Relaxed structures from a DFT study of these cases:
- an O vacancy with added SH near the interface of amorphous SiO2 on amorphous InGaZnO4
- an O vacancy near the interface of amorphous SiO2 on amorphous InGaZnO4

They can include metastable forms and reference structures, such as a clean host or a free molecule. Learned potentials proposed many of the starting structures, and made any amorphous part.

A periodic cell (Ga20HIn20O149SSi35Zn20, charge +4, net moment 1 μB), relaxed in r2SCAN:
246
Lattice="11 0 0 0 11 0 0 0 26.3236" pbc="T T T"
Si 9.352 10.065 0.134
O 4.739 10.232 0.137
O 7.657 9.935 0.227
O 6.769 1.86 0.429
Zn 8.905 2.108 0.486
O 1.579 7.43 0.49
O 9.823 0.51 0.56
O 4.681 3.689 0.592
Zn 0.459 5.763 0.561
Ga 6.3 0.124 0.727
O 2.153 2.462 0.736
O 2.068 10.348 0.812
In 5.405 5.762 0.875
O 9.548 5.992 0.979
O 6.573 7.482 1.159
O 10.036 8.988 1.173
In 8.578 7.562 1.778
Ga 0.95 8.699 1.821
Zn 3.042 3.829 1.938
O 9.154 3.195 2.09
In 1.867 0.953 2.165
O 1.118 4.7 2.183
O 6.051 10.805 2.51
Zn 4.618 9.376 2.591
O 4.327 5.382 2.666
Ga 10.764 3.57 2.827
O 2.771 8.431 2.795
O 0.085 7.435 3.045
Zn 7.904 2.372 3.213
O 6.075 2.816 3.236
O 0.729 10.196 3.168
O 3.489 10.934 3.321
O 0.541 2.009 3.425
O 3.208 2.559 3.477
O 8.184 8.522 3.603
Zn 3.729 6.975 3.699
Ga 5.559 4.486 3.768
Zn 0.902 5.872 3.837
Zn 7.429 10.266 3.804
O 7.02 5.609 3.868
In 5.021 1.201 3.999
Ga 2.278 9.772 4.099
O 8.556 0.833 4.185
O 5.168 8.249 4.23
O 10.416 4.467 4.485
In 10.624 0.555 4.643
Zn 6.88 7.408 4.737
In 10.011 8.137 4.653
O 2.482 6.124 4.961
Ga 2.504 2.155 5.13
In 8.442 4.874 5.22
O 6.233 10.914 5.301
O 1.678 0.535 5.464
O 4.808 4.572 5.464
O 2.715 9.027 5.693
O 10.334 9.806 5.748
O 7.291 3.191 5.753
O 8.683 6.889 5.774
O 4.196 1.808 5.937
Zn 5.043 9.364 5.901
O 0.291 7.048 6.034
In 7.84 1.176 6.292
O 1.824 3.505 6.32
Zn 10.799 3.523 6.266
Ga 3.167 4.911 6.252
O 10.003 1.744 6.372
Ga 2.01 7.505 6.462
Ga 5.677 3.524 6.757
O 6.242 7.998 6.866
O 9.422 4.703 7.224
Ga 10.065 6.5 7.286
In 2.014 10.458 7.261
O 3.263 6.412 7.414
Zn 9.962 9.856 7.599
O 4.28 10.131 7.602
Ga 4.491 0.969 7.655
O 6.118 1.842 7.666
O 8.091 10.51 7.703
O 3.935 3.859 7.851
O 6.428 4.952 7.865
Zn 5.26 6.625 7.857
Ga 7.486 8.8 7.91
O 1.683 8.558 8.145
O 2.731 1.228 8.33
Ga 2.283 3.023 8.349
O 9.162 7.834 8.305
Zn 10.285 1.605 8.376
O 0.293 10.908 8.454
O 8.469 2.322 8.646
Ga 7.959 4.125 8.593
O 0.475 6.073 8.636
O 0.464 3.181 8.815
Ga 6.827 1.53 9.439
In 2.316 6.954 9.377
O 4.567 7.621 9.497
Ga 10.774 4.71 9.628
O 5.059 0.674 9.735
Zn 4.751 4.097 9.707
O 8.919 5.246 9.787
O 7.227 8.604 9.793
In 4.641 9.646 9.772
Ga 8.493 7.083 9.966
Zn 0.841 9.685 10.017
O 6.511 3.342 10.061
O 3.024 3.135 10.189
O 3.591 5.61 10.596
O 2.735 10.173 10.717
In 2.946 1.197 10.784
O 10.278 10.566 10.849
O 7.564 0.785 10.982
O 1.439 8.033 11.052
O 6.59 6.147 11.155
In 8.363 9.851 11.162
O 0.522 5.032 11.304
Ga 4.792 6.872 11.288
O 9.312 7.686 11.456
O 9.54 2.714 11.632
Zn 2.389 4.321 11.553
Ga 10.414 1.091 11.866
In 7.511 2.803 11.9
O 1.138 1.755 11.96
O 4.734 8.65 11.97
S 7.384 5.532 12.414
In 0.219 6.962 12.365
Zn 10.699 3.896 12.688
In 2.646 9.091 12.726
O 3.542 1.08 12.821
O 5.757 2.705 12.94
O 4.489 6.117 13.145
O 7.583 9.332 13.058
O 9.742 0.115 13.416
O 2.431 4.376 13.448
Zn 8.576 7.723 13.44
O 5.938 0.105 13.487
Si 4.956 1.406 13.539
O 2.095 7.06 13.511
Ga 5.714 9.197 13.533
O 10.139 5.579 13.632
O 10.435 8.464 13.706
O 1.258 10.401 13.733
H 5.145 6.577 13.752
Zn 7.829 0.187 14.043
In 1.776 1.664 13.996
Si 3.024 5.788 13.964
Si 10.732 9.982 14.145
O 10.774 2.668 14.183
O 6.195 7.595 14.442
O 8.041 2.179 14.451
O 4.002 9.361 14.456
O 4.652 1.877 15.038
O 6.472 5.111 15.086
Si 9.489 2.627 15.161
Si 9.738 5.572 15.212
In 6.2 3.168 15.267
O 8.537 6.723 15.292
O 3.466 5.754 15.519
Si 6.877 6.593 15.52
O 9.114 4.138 15.639
O 10.348 10.14 15.717
O 1.939 1.945 15.952
O 0.003 5.848 16.139
Si 4.051 9.688 16.072
O 5.445 10.504 16.276
O 9.786 1.644 16.393
O 7.905 10.897 16.42
O 2.773 10.518 16.56
Si 9.524 0.082 16.736
O 4.52 3.811 16.976
Si 3.535 5.143 17.026
O 6.536 7.007 17.023
O 4.239 8.367 16.956
Si 6.503 0.211 17.238
Si 2.391 0.995 17.155
O 6.243 1.867 17.263
O 2.034 4.819 17.52
Si 0.561 5.519 17.632
Si 5.204 7.438 17.864
O 3.701 1.513 17.999
Si 4.888 2.57 17.988
O 4.295 6.112 18.072
O 1.218 0.886 18.247
O 0.677 6.977 18.302
O 9.869 10.754 18.255
O 10.543 4.556 18.44
O 6.471 10.684 18.747
Si 10.883 0.712 19.124
O 5.795 8.163 19.183
O 10.044 2.084 19.302
O 5.376 3.123 19.404
O 2.671 8.121 19.614
Si 10.329 3.605 19.747
Si 1.231 7.387 19.755
Si 5.899 9.645 19.879
O 4.378 9.992 20.302
O 3.153 3.995 20.392
O 0.253 0.05 20.528
O 0.228 8.412 20.495
O 0.681 3.534 20.607
O 1.419 6.04 20.612
Si 4.725 3.875 20.691
O 9.127 4.168 20.694
O 5.279 5.387 20.858
Si 3.379 8.859 20.882
Si 1.81 4.554 21.082
O 6.769 9.742 21.221
Si 0.645 9.728 21.363
O 2.227 9.622 21.712
O 4.123 7.702 21.755
O 4.996 3.017 22.021
Si 5.043 6.415 22.092
Si 8.855 3.972 22.282
O 7.571 3.037 22.525
O 6.514 6.938 22.459
O 1.963 4.603 22.68
O 6.113 0.821 22.798
O 10.884 9.776 22.762
Si 6.796 10.355 22.752
O 8.933 8.025 22.882
Si 6.148 2.412 22.981
O 10.214 3.419 22.959
O 8.575 5.392 23.086
O 8.375 10.594 23.069
O 4.384 5.545 23.321
Si 7.887 6.873 23.261
Si 9.47 9.468 23.424
O 6.114 9.389 23.836
Si 2.942 5.007 23.884
O 5.807 2.82 24.521
Si 10.609 3.397 24.534
O 2.346 6.302 24.675
O 0.766 2.301 24.803
O 3 3.664 24.817
O 7.6 6.919 24.873
O 9.717 9.454 25.013
O 2.85 9.044 25.06
O 3.014 0.874 25.169
O 9.148 3.115 25.239
O 10.928 4.87 25.18
Si 2.266 2.329 25.43
In 8.733 5.212 25.595
In 6.171 8.428 25.605
Si 2.759 7.519 25.658
Si 3.148 10.414 25.905
Si 5.981 3.165 26.087
O 4.316 7.216 26.122
O 6.902 4.512 26.309

A periodic cell (Ga20HIn20O149SSi35Zn20, charge +3), relaxed in r2SCAN:
246
Lattice="11 0 0 0 11 0 0 0 26.3236" pbc="T T T"
O 6.898 4.523 0.023
Si 9.344 10.062 0.124
O 4.743 10.241 0.121
O 7.648 9.946 0.2
O 6.748 1.867 0.429
O 9.809 0.514 0.528
Zn 8.87 2.104 0.52
O 1.567 7.446 0.502
O 4.667 3.717 0.61
Zn 0.461 5.773 0.556
Ga 6.294 0.127 0.724
O 2.167 2.466 0.737
O 2.086 10.367 0.8
In 5.407 5.781 0.919
O 9.555 5.985 1.002
O 6.614 7.474 1.162
O 10.021 8.995 1.177
In 8.609 7.554 1.836
Zn 3.026 3.842 1.947
Ga 0.938 8.708 1.852
O 9.107 3.186 2.119
In 1.882 0.96 2.166
O 1.096 4.702 2.176
O 6.046 10.801 2.501
Zn 4.583 9.381 2.605
O 4.29 5.4 2.679
Ga 10.731 3.578 2.819
O 2.705 8.443 2.827
O 0.022 7.44 3.064
O 0.737 10.244 3.117
O 6.046 2.829 3.211
Zn 7.877 2.372 3.284
O 3.488 10.926 3.328
O 0.523 2.023 3.395
O 3.198 2.554 3.475
Zn 3.672 6.991 3.728
O 8.168 8.51 3.653
Ga 5.525 4.492 3.771
Zn 0.862 5.87 3.827
Zn 7.39 10.245 3.824
O 6.991 5.613 3.873
In 5.016 1.203 3.988
Ga 2.235 9.812 4.143
O 8.546 0.799 4.195
O 5.136 8.248 4.191
O 10.381 4.466 4.478
In 10.628 0.563 4.592
In 9.975 8.093 4.724
Zn 6.824 7.397 4.786
O 2.411 6.136 4.971
Ga 2.543 2.167 5.154
In 8.401 4.87 5.232
O 6.18 10.911 5.285
O 1.736 0.532 5.436
O 4.761 4.586 5.452
O 10.648 9.76 5.649
O 7.258 3.146 5.705
O 2.713 8.993 5.701
O 8.634 6.88 5.82
Zn 4.994 9.345 5.897
O 4.251 1.867 5.957
O 0.21 7.014 6.141
Zn 10.789 3.483 6.238
In 7.809 1.156 6.307
O 1.809 3.498 6.309
Ga 3.125 4.928 6.257
O 10.01 1.686 6.377
Ga 1.935 7.508 6.508
Ga 5.61 3.467 6.72
O 6.152 7.933 6.804
O 9.391 4.629 7.187
O 8.192 10.287 7.323
In 2.071 10.441 7.263
O 3.195 6.401 7.431
Ga 9.97 6.452 7.392
Zn 10.047 10.089 7.397
O 4.295 10.127 7.618
Ga 4.513 0.953 7.705
O 6.135 1.813 7.698
O 3.918 3.872 7.848
O 6.439 4.898 7.775
Zn 5.227 6.585 7.893
Ga 7.419 8.714 7.868
O 1.662 8.56 8.171
O 2.748 1.227 8.296
Zn 10.299 1.612 8.429
Ga 2.295 3.005 8.363
O 0.353 10.937 8.421
Ga 7.956 4.028 8.487
O 8.742 7.474 8.451
O 8.435 2.204 8.631
O 0.396 6.083 8.713
O 0.481 3.164 8.814
In 2.325 6.972 9.421
O 4.55 7.559 9.529
Ga 6.759 1.551 9.558
O 6.902 9.202 9.588
Zn 4.709 4.121 9.707
Ga 10.807 4.65 9.687
O 5.029 0.724 9.782
O 8.948 4.958 9.8
In 4.777 9.608 9.818
O 6.484 3.393 10.021
Zn 0.875 9.703 10.019
Ga 8.425 6.72 10.137
O 3.008 3.118 10.185
O 3.578 5.582 10.622
O 2.792 10.166 10.729
O 10.311 10.69 10.742
In 2.996 1.184 10.836
In 8.413 9.882 10.864
O 6.693 6.302 11.03
O 7.609 0.92 11.121
O 1.404 8.043 11.06
O 9.32 7.822 11.248
O 0.524 5.071 11.356
Ga 4.821 6.786 11.407
O 9.631 2.752 11.612
Zn 2.371 4.321 11.55
In 7.618 3.118 11.796
Ga 10.509 1.125 11.883
O 1.204 1.81 12.004
O 4.719 8.605 11.993
S 7.563 5.668 12.395
In 0.151 7.013 12.388
Zn 10.627 3.977 12.722
In 2.66 9.021 12.725
O 7.488 9.468 12.689
O 3.601 1.391 12.848
O 5.937 2.84 12.963
O 4.559 5.998 13.181
Zn 7.811 0.393 13.335
Zn 8.389 7.854 13.27
O 9.792 0.155 13.36
O 5.875 0.209 13.477
O 2.446 4.309 13.477
O 2.111 6.98 13.454
Ga 5.725 9.296 13.476
Si 5.037 1.597 13.552
O 1.221 10.205 13.645
O 10.102 5.597 13.71
O 10.229 8.444 13.675
Si 3.106 5.763 13.932
In 1.935 2.183 13.995
Si 10.694 9.95 14.091
O 10.808 2.773 14.233
H 5.598 5.592 14.204
O 8.104 2.13 14.394
O 6.604 7.954 14.505
O 4.051 9.393 14.451
O 4.775 2.123 15.047
O 6.235 5.378 15.016
Si 9.507 2.575 15.157
In 6.448 3.277 15.234
Si 9.696 5.515 15.282
O 3.41 5.739 15.529
O 8.961 4.074 15.63
O 8.543 6.622 15.558
Si 6.928 6.811 15.575
O 10.313 10.114 15.663
O 2.017 2.143 15.973
Si 4.071 9.806 16.042
O 0.009 5.656 16.171
O 5.452 10.627 16.283
O 9.817 1.61 16.391
O 2.788 10.667 16.472
Si 9.549 0.038 16.738
O 7.938 10.856 16.653
O 4.626 3.935 17.03
Si 3.54 5.179 17.045
O 4.191 8.504 16.975
Si 2.459 1.131 17.121
O 6.444 7.09 17.057
Si 6.517 0.277 17.285
O 6.341 1.956 17.266
O 2.069 4.779 17.584
Si 0.583 5.442 17.669
Si 5.114 7.547 17.884
O 3.792 1.591 17.958
Si 4.979 2.648 17.973
O 4.205 6.226 18.084
O 1.315 1.033 18.243
O 10.065 10.703 18.215
O 0.666 6.93 18.294
O 10.566 4.496 18.496
O 6.319 10.807 18.812
Si 10.996 0.707 19.096
O 5.716 8.252 19.209
O 10.076 2.021 19.344
O 5.423 3.137 19.432
O 2.633 8.126 19.642
Si 1.202 7.366 19.749
Si 10.345 3.541 19.794
Si 5.807 9.728 19.92
O 3.159 3.988 20.4
O 4.29 10.017 20.405
O 0.409 0.022 20.479
O 0.187 8.381 20.495
O 1.399 6.015 20.603
O 0.689 3.499 20.671
Si 4.732 3.866 20.702
O 9.122 4.103 20.713
O 5.283 5.377 20.88
Si 3.336 8.826 20.936
Si 1.816 4.544 21.094
O 6.71 9.795 21.246
Si 0.628 9.696 21.359
O 4.106 7.665 21.771
O 2.172 9.505 21.816
O 4.982 3.011 22.04
Si 5.049 6.402 22.111
Si 8.842 3.944 22.301
O 6.518 6.943 22.455
O 7.556 3.013 22.556
O 1.984 4.632 22.689
O 10.798 9.839 22.708
Si 6.731 10.354 22.792
O 6.058 0.822 22.886
O 8.925 8.021 22.879
Si 6.122 2.416 23.017
O 10.197 3.397 22.989
O 8.568 5.38 23.073
O 8.305 10.582 23.133
Si 7.888 6.861 23.259
O 4.409 5.542 23.357
Si 9.431 9.472 23.428
O 6.046 9.356 23.843
Si 2.957 5.014 23.903
O 5.787 2.867 24.543
Si 10.6 3.4 24.561
O 2.364 6.3 24.707
O 0.762 2.309 24.823
O 3.002 3.662 24.819
O 7.601 6.908 24.869
O 9.727 9.438 25.009
O 3.017 0.881 25.15
O 2.852 9.044 25.06
O 10.921 4.883 25.18
O 9.145 3.127 25.281
Si 2.269 2.329 25.433
In 8.723 5.219 25.625
In 6.18 8.424 25.624
Si 2.761 7.53 25.683
Si 3.155 10.422 25.893
Si 5.967 3.187 26.113
O 4.313 7.238 26.17

A periodic cell (Ga20HIn20O149SSi35Zn20, charge +3), relaxed in r2SCAN:
246
Lattice="11 0 0 0 11 0 0 0 26.3236" pbc="T T T"
O 6.886 4.503 0.008
Si 9.342 10.053 0.137
O 4.742 10.228 0.135
O 7.645 9.916 0.207
O 6.748 1.847 0.424
O 9.79 0.506 0.549
O 1.568 7.424 0.497
Zn 8.865 2.108 0.58
O 4.658 3.687 0.602
Zn 0.444 5.757 0.607
Ga 6.305 0.112 0.736
O 2.158 2.445 0.752
O 2.077 10.345 0.817
In 5.393 5.759 0.885
O 9.529 5.984 1.009
O 6.556 7.484 1.181
O 10.023 8.981 1.186
In 8.564 7.561 1.802
Ga 0.973 8.69 1.843
Zn 3.039 3.817 1.957
In 1.903 0.94 2.195
O 9.124 3.167 2.187
O 1.115 4.677 2.203
O 6.089 10.769 2.514
Zn 4.655 9.34 2.609
O 4.339 5.363 2.673
O 2.795 8.411 2.802
Ga 10.764 3.542 2.861
O 0.119 7.407 3.045
O 6.08 2.783 3.192
O 0.777 10.187 3.158
O 3.531 10.905 3.316
O 0.545 1.979 3.434
Zn 7.922 2.35 3.394
O 3.22 2.526 3.478
O 8.213 8.484 3.649
Zn 3.763 6.962 3.712
Ga 5.582 4.453 3.751
Zn 7.431 10.217 3.842
O 7.035 5.587 3.899
Zn 0.925 5.845 3.88
In 5.056 1.169 4.003
Ga 2.313 9.758 4.119
O 8.613 0.737 4.23
O 5.21 8.217 4.222
O 10.436 4.447 4.508
In 10.687 0.512 4.677
In 10.053 8.097 4.663
Zn 6.892 7.372 4.811
O 2.534 6.102 4.968
Ga 2.577 2.154 5.161
In 8.447 4.848 5.252
O 6.222 10.867 5.306
O 4.823 4.5 5.436
O 1.776 0.52 5.459
O 7.34 3.075 5.636
O 2.811 8.986 5.689
O 10.698 9.696 5.729
O 8.73 6.871 5.8
Zn 5.025 9.313 5.923
O 4.276 1.824 5.96
O 0.338 6.941 6.025
In 7.894 1.114 6.322
O 1.88 3.502 6.332
Zn 10.85 3.482 6.264
Ga 3.238 4.915 6.283
O 10.074 1.707 6.391
Ga 2.052 7.47 6.459
Ga 5.712 3.436 6.706
O 6.232 7.926 6.872
O 9.455 4.652 7.198
Ga 10.094 6.452 7.28
In 2.075 10.419 7.264
O 8.332 10.344 7.382
O 3.292 6.388 7.452
Zn 10.146 9.691 7.548
O 4.306 10.12 7.646
Ga 4.527 0.954 7.702
O 6.184 1.774 7.671
O 6.564 4.887 7.655
O 3.999 3.84 7.87
Ga 7.46 8.823 7.866
Zn 5.364 6.577 8.033
O 1.644 8.51 8.074
O 2.755 1.218 8.309
Ga 2.328 3.002 8.33
O 9.097 7.784 8.332
Zn 10.308 1.519 8.399
Ga 8.016 4.068 8.527
O 0.358 10.853 8.456
O 8.476 2.236 8.663
O 0.436 6.077 8.705
O 0.512 3.116 8.794
In 2.307 7.016 9.406
Ga 6.775 1.577 9.527
O 4.482 7.611 9.582
O 6.894 9.337 9.553
Zn 4.672 4.139 9.749
Ga 10.902 4.606 9.674
O 5.019 0.775 9.784
O 9.087 4.975 9.816
In 4.757 9.659 9.819
O 6.472 3.428 9.948
Ga 8.783 6.82 9.91
O 6.98 6.428 10.065
Zn 0.847 9.804 10.118
O 2.976 3.168 10.199
O 3.496 5.62 10.68
In 2.96 1.234 10.827
O 2.761 10.222 10.759
O 10.24 10.783 10.758
In 8.355 9.972 10.873
O 7.568 1 11.142
O 1.379 8.103 11.08
O 9.322 7.8 11.31
O 0.512 5.103 11.371
Ga 4.691 6.852 11.436
Zn 2.33 4.327 11.61
O 9.507 2.872 11.69
S 6.789 6.002 11.674
In 7.494 3.197 11.777
Ga 10.392 1.234 11.895
O 1.113 1.871 11.978
O 4.625 8.647 12.038
In 0.104 7.062 12.402
O 7.429 9.555 12.678
Zn 10.587 4.062 12.762
In 2.595 9.1 12.764
O 3.515 1.443 12.861
O 5.824 2.903 12.913
Zn 8.334 7.934 13.24
Zn 7.729 0.478 13.348
O 4.303 6.056 13.316
O 9.719 0.232 13.372
O 5.789 0.255 13.471
Ga 5.679 9.33 13.49
Si 4.962 1.653 13.551
O 2.255 4.34 13.552
O 1.954 7.039 13.554
O 9.945 5.687 13.678
O 10.18 8.533 13.663
O 1.165 10.323 13.66
H 5.098 5.763 13.854
In 1.804 2.119 14.001
Si 2.841 5.778 14.084
Si 10.63 10.033 14.095
O 10.727 2.801 14.232
O 8.014 2.199 14.406
O 6.607 7.91 14.393
O 4.003 9.399 14.477
O 6.324 5.352 14.857
O 4.731 2.172 15.048
Si 9.425 2.626 15.167
In 6.37 3.361 15.262
Si 9.63 5.574 15.282
Si 6.882 6.747 15.495
O 8.933 4.126 15.649
O 3.245 5.759 15.639
O 8.513 6.694 15.616
O 10.275 10.18 15.671
O 1.959 2.165 15.975
O 10.982 5.67 16.141
Si 4.002 9.82 16.069
O 5.389 10.629 16.3
O 9.735 1.658 16.4
O 2.718 10.692 16.468
O 7.876 10.88 16.63
Si 9.483 0.083 16.743
O 6.292 7.069 16.938
O 4.084 8.523 17.007
Si 2.388 1.151 17.128
O 4.547 3.953 17.068
Si 3.444 5.176 17.14
Si 6.463 0.292 17.287
O 6.272 1.966 17.272
O 1.977 4.759 17.672
Si 0.496 5.449 17.67
Si 5.045 7.547 17.859
O 3.722 1.601 17.969
Si 4.918 2.65 17.988
O 4.129 6.241 18.139
O 1.238 1.054 18.243
O 9.984 10.737 18.222
O 0.594 6.935 18.298
O 10.456 4.518 18.486
O 6.292 10.815 18.814
Si 10.927 0.726 19.108
O 5.714 8.249 19.156
O 10.008 2.039 19.364
O 5.379 3.124 19.445
O 2.583 8.123 19.633
Si 1.149 7.37 19.748
Si 10.284 3.564 19.796
Si 5.787 9.711 19.9
O 3.132 4.008 20.41
O 4.267 9.993 20.378
O 0.356 0.031 20.482
O 0.142 8.392 20.491
O 0.652 3.518 20.635
O 1.355 6.028 20.615
Si 4.704 3.865 20.715
O 9.089 4.129 20.748
O 5.277 5.369 20.883
Si 3.302 8.817 20.921
Si 1.777 4.552 21.09
O 6.683 9.766 21.233
Si 0.595 9.702 21.355
O 4.082 7.656 21.752
O 2.145 9.512 21.797
O 4.954 3.004 22.048
Si 5.022 6.395 22.111
Si 8.818 3.938 22.333
O 6.488 6.928 22.483
O 7.534 3.001 22.568
O 1.936 4.611 22.688
O 10.775 9.831 22.712
Si 6.707 10.336 22.777
O 6.036 0.806 22.856
O 8.904 8.003 22.903
Si 6.098 2.398 23.015
O 10.175 3.389 23.016
O 8.536 5.365 23.127
O 8.279 10.561 23.126
O 4.366 5.526 23.341
Si 7.857 6.854 23.29
Si 9.411 9.462 23.436
O 6.016 9.35 23.836
Si 2.917 5 23.896
O 5.763 2.834 24.543
Si 10.587 3.376 24.588
O 2.328 6.3 24.68
O 0.75 2.283 24.836
O 2.971 3.657 24.825
O 7.575 6.91 24.9
O 9.722 9.444 25.014
O 2.846 9.036 25.067
O 3.01 0.867 25.169
O 10.916 4.857 25.214
O 9.137 3.102 25.315
Si 2.256 2.315 25.448
In 8.719 5.203 25.628
In 6.144 8.426 25.623
Si 2.746 7.513 25.665
Si 3.15 10.408 25.91
Si 5.959 3.158 26.11
O 4.301 7.204 26.129

A periodic cell (Ga20HIn20O149SSi35Zn20, charge +1), relaxed in r2SCAN:
246
Lattice="11 0 0 0 11 0 0 0 26.3236" pbc="T T T"
O 6.886 4.568 0.032
O 4.749 10.304 0.038
Si 9.317 10.098 0.112
O 7.625 9.995 0.173
O 9.778 0.568 0.432
O 6.717 1.913 0.413
Zn 0.475 5.801 0.545
O 1.547 7.501 0.505
Zn 8.844 2.156 0.593
O 4.636 3.791 0.573
Ga 6.266 0.175 0.706
O 2.165 2.524 0.709
O 2.102 10.445 0.804
In 5.4 5.827 0.947
O 9.579 6.046 0.986
O 6.656 7.484 1.142
O 9.994 9.06 1.187
In 8.642 7.57 1.896
Ga 0.9 8.743 1.886
Zn 2.993 3.902 1.961
O 9.036 3.312 2.118
In 1.887 1.032 2.172
O 1.074 4.772 2.167
O 6.019 10.801 2.466
O 4.271 5.449 2.681
Zn 4.585 9.399 2.673
Ga 10.678 3.667 2.814
O 2.688 8.481 2.821
O 5.95 2.892 3.12
O 10.941 7.518 3.095
O 0.698 10.267 3.134
O 0.422 2.058 3.264
O 3.493 10.949 3.332
O 3.106 2.546 3.412
Zn 7.822 2.596 3.395
O 8.124 8.556 3.642
Ga 5.527 4.551 3.779
Zn 3.627 7.021 3.755
Zn 7.436 10.326 3.764
O 6.986 5.675 3.884
Zn 0.804 5.947 3.856
In 5.028 1.234 3.973
O 8.526 0.912 4.093
Ga 2.22 9.868 4.134
O 5.098 8.259 4.253
O 10.349 4.595 4.446
In 10.599 0.652 4.571
Zn 6.813 7.445 4.838
In 9.922 8.227 4.781
O 2.377 6.174 4.956
Ga 2.509 2.206 5.137
O 6.232 10.922 5.232
In 8.389 4.989 5.349
O 1.667 0.565 5.374
O 4.729 4.608 5.44
O 7.292 3.207 5.481
O 2.51 9.036 5.701
O 10.088 9.998 5.743
O 4.208 1.876 5.855
O 8.563 6.994 5.854
Zn 5.067 9.373 5.912
O 0.144 7.131 6.141
In 7.917 1.243 6.204
O 10.076 1.915 6.221
O 1.828 3.568 6.227
Zn 10.848 3.712 6.244
Ga 3.111 4.975 6.281
Ga 1.873 7.535 6.531
Ga 5.638 3.539 6.686
O 6.201 7.992 6.923
In 1.989 10.518 7.25
O 9.46 4.813 7.251
O 6.156 1.865 7.441
O 2.951 6.368 7.466
Ga 9.937 6.685 7.493
O 4.218 10.158 7.466
Ga 4.516 0.99 7.6
O 6.594 4.937 7.596
Zn 9.924 9.945 7.665
O 7.904 10.711 7.763
O 3.986 3.91 7.889
Ga 7.438 8.886 7.936
O 2.75 1.282 8.16
Zn 10.411 1.735 8.235
O 1.599 8.668 8.232
Zn 5.631 6.601 8.273
O 9.161 8.228 8.262
O 0.279 0.032 8.424
O 8.543 2.243 8.376
Ga 2.399 3.029 8.483
Ga 7.921 3.993 8.545
O 0.571 3.294 8.769
O 0.276 6.245 8.821
Ga 7.02 1.175 9.075
In 2.232 6.975 9.416
O 4.325 7.624 9.436
O 5.129 0.664 9.48
Ga 10.745 4.716 9.64
In 4.736 9.619 9.643
O 6.796 8.927 9.669
O 6.588 3.181 9.769
Zn 4.845 4.069 9.809
O 8.898 4.893 9.852
Zn 0.969 9.69 9.989
O 3.139 3.049 10.268
O 6.198 5.999 10.351
O 7.661 0.531 10.692
O 3.38 5.601 10.661
O 2.908 10.189 10.751
In 8.409 9.523 10.873
O 10.358 10.293 10.904
In 3.367 1.175 11.08
Ga 7.895 5.883 11.069
O 1.413 8.029 11.139
Ga 4.736 6.787 11.188
O 0.391 4.909 11.378
Zn 2.244 4.234 11.534
In 7.41 2.439 11.569
O 9.546 2.36 11.569
O 8.965 7.295 11.566
Ga 10.595 0.879 11.849
O 1.293 1.624 11.972
O 5.365 1.994 12.043
O 4.759 8.477 12.033
In 0.192 6.866 12.388
Zn 10.161 3.856 12.622
In 2.716 8.971 12.729
O 7.598 9.417 12.817
S 7.585 4.527 12.864
O 4.537 5.87 13.139
O 3.484 0.853 13.27
O 2.156 6.85 13.442
O 9.922 0.048 13.477
Si 5.023 1.342 13.495
O 2.489 4.163 13.472
Zn 8.498 7.796 13.471
Ga 5.798 9.111 13.5
O 5.981 0.036 13.713
H 5.341 5.695 13.655
O 10.342 8.336 13.691
Zn 7.95 0.133 13.752
O 10.261 5.51 13.762
O 1.33 10.065 13.803
In 1.867 2.067 13.991
Si 3.07 5.614 13.958
O 10.814 2.709 14.16
Si 10.795 9.818 14.171
O 6.704 7.602 14.351
O 4.155 9.155 14.534
O 8.171 1.945 14.551
O 5.113 2.395 14.686
Si 9.611 2.453 15.179
In 6.746 3.38 15.268
Si 9.812 5.421 15.302
O 3.414 5.663 15.534
O 6.299 5.286 15.648
O 8.672 6.544 15.607
O 9.115 3.957 15.706
Si 7.035 6.697 15.675
O 10.321 9.919 15.741
O 2.11 2.106 15.986
Si 4.096 9.715 16.069
O 0.123 5.594 16.196
O 5.448 10.59 16.316
O 9.998 1.466 16.385
O 2.797 10.596 16.414
O 7.973 10.832 16.629
Si 9.599 10.93 16.764
O 6.617 7.501 17.003
Si 2.488 1.043 17.106
O 4.495 3.778 17.055
Si 3.637 5.152 17.053
O 4.174 8.516 17.141
Si 6.542 0.234 17.281
O 6.337 1.897 17.277
O 2.172 4.929 17.718
Si 0.644 5.468 17.709
Si 5.255 7.579 17.884
O 3.823 1.432 17.985
Si 4.961 2.553 17.979
O 4.506 6.154 17.989
O 1.332 0.918 18.222
O 0.586 6.971 18.316
O 10.048 10.643 18.277
O 10.651 4.482 18.524
O 6.39 10.737 18.808
Si 0.016 0.665 19.098
O 10.13 2.005 19.323
O 5.78 8.19 19.296
O 5.393 3.071 19.441
O 2.613 8.099 19.639
Si 10.39 3.519 19.8
Si 1.165 7.376 19.759
Si 5.849 9.696 19.933
O 3.16 4.017 20.421
O 4.316 9.983 20.378
O 0.425 0.032 20.512
O 0.181 8.397 20.536
O 1.345 6.006 20.586
O 0.707 3.474 20.721
Si 4.731 3.839 20.7
O 9.14 4.068 20.691
O 5.322 5.335 20.887
Si 3.348 8.804 20.91
Si 1.811 4.56 21.108
O 6.73 9.832 21.265
Si 0.652 9.706 21.39
O 4.101 7.632 21.742
O 2.206 9.504 21.807
O 4.959 2.981 22.042
Si 5.067 6.389 22.093
Si 8.835 3.955 22.28
O 6.525 6.965 22.419
O 7.536 3.041 22.53
O 1.977 4.712 22.695
O 10.837 9.842 22.75
Si 6.762 10.376 22.811
O 6.081 0.837 22.94
O 8.93 8.044 22.853
Si 6.116 2.437 23.03
O 10.169 3.402 22.998
O 8.574 5.409 23.002
O 8.342 10.61 23.126
Si 7.894 6.878 23.23
O 4.423 5.556 23.353
Si 9.445 9.479 23.434
O 6.093 9.347 23.837
Si 2.964 5.057 23.91
O 5.786 2.93 24.536
Si 10.575 3.43 24.571
O 2.389 6.341 24.73
O 0.748 2.348 24.808
O 2.996 3.688 24.785
O 7.605 6.913 24.835
O 9.703 9.415 25.017
O 2.995 0.924 25.112
O 2.828 9.09 25.064
O 10.911 4.923 25.159
O 9.134 3.165 25.313
Si 2.256 2.369 25.418
In 6.199 8.454 25.641
In 8.713 5.254 25.655
Si 2.758 7.585 25.707
Si 3.149 10.479 25.884
Si 5.947 3.241 26.115
O 4.309 7.303 26.199
